BaVAs2O8 [C2/m] by AM05 → average DOS within approximately ±0.4 eV of the Fermi level 0.237 states/eV per atom, spin polarisation near the Fermi level 97.24 %, maximum site-projected spin moment 0.949 μ_B
CsCd4N2As [P4/mmm, #123], in the CsZn4N2As lattice by PBEsol → average DOS within approximately ±0.2 eV of the Fermi level 0.170 states/eV per atom
KCrSe2 [R-3m, #166] by HSE06 → maximum site-projected spin moment 3.165 μ_B
GdPdSn [P-62m, #189], in the GdPdAl lattice by PBEsol → average DOS within approximately ±0.2 eV of the Fermi level 0.340 states/eV per atom, spin polarisation near the Fermi level 6.58 %, Hill shear modulus 62.85 GPa, E_Hill 165.7 GPa, elastic modulus C11 234.7 GPa, elastic modulus C12 104.7 GPa
TiSnPtTe6 [R3] by r2SCAN+D3(BJ) → formation energy -0.40 eV atom⁻¹
CaZnSi [P63/mmc, #194] by optPBE-vdW → volume 21.4 Å³/atom
Na2ScBiSe2S2 [P2/m, #10] by HSE06+BSE → median energy of optical transitions 4.363 eV
MgLa4Ag2Zn [R-3m, #166] by HSE06 → calculated bandgap 0.00 eV